First-principles data

r²SCAN molecular dynamics predicts that one impact of a neutral 25 eV Ar atom on fluorinated monoclinic HfO2(-111), with 18.3 F per nm² (incident along the normal, aimed at a point 0.1 Å from the highest atom, which is F, on a line that passes 0.08 Å from F 1.8 Å above the top and 0.69 Å from Hf at the top, slab at 0 K) (remark: not checked against measurements; the total energy wasn't well conserved; one trajectory, not a mean) has a kinetic energy of the scattered Ar of 0.34 eV and an E_f/E_i of the scattered Ar of 1.4 %.